DFT results

When the etch step *Ni + *F → NiF(g) (the Ni is an adatom, and takes F from the terrace) on Ni(111) + 1.2 F nm⁻² (terrace) (in-plane supercell area: 0.83 nm2) is calculated with r2SCAN+rVV10 (remark: not checked against measurements; a higher saddle may lie on the way), the activation barrier is 0.23 eV and the energy barrier of the back reaction from the adsorbed products is 0.35 eV.
When the etch step (*Ge)2GeF2 + F(g) → (*Ge)GeF3 + *Ge• (F• breaking the Ge-Ge back bond; once the site has reacted with 1 HF) on Ge(100) 2×1 with both atoms of every dimer bearing one H (in-plane supercell area: 1.28 nm2) is calculated with r2SCAN+rVV10 (remark: this method missed its lab check on barriers; a barrierless path may exist; its electronic state is in doubt; semilocal DFT tends to lower or remove radicals' barriers; the saddle covers only part of the step; the saddle may be that of another motion), the activation barrier from the start of the path is 0.19 eV, the transition state energy with respect to the separated reactants is -2.70 eV and the reverse reaction barrier with an intermediate as the initial state is 0.56 eV.